Compound, Space group, Case, Functional, Electron affinity [eV]
Al2Se3, Cc, "(010) surface, 6.7 Å film", PBEsol, 3.90
HfZrO4, P21, "(001) surface, 10.5 Å film", PBEsol, 1.48
10H-PbI₂, -, "freestanding sheet, 2L", PBE+D3, 3.90
diamond cubic Si, Fd-3m, "(111) surface, 12.6 Å film, hydrogen-capped", HSEsol, 3.60